Computed values

formula; system; theory; remark; lg(k/s⁻¹) per bond from Eyring theory at 80 °C and c(etchant) = 1 mol/L
aqueous cleavage of the Si-F bond of Si(OSiH3)3-F (a cluster model of fluorinated SiO2) by HO2⁻ (keeping its O-O bond); 3 further explicit waters, etchant at 1 mol/L, associative path; ωB97M-V/C-PCM//B3LYP-D4; "this method missed its lab check; the change with temperature is unreliable"; 7.4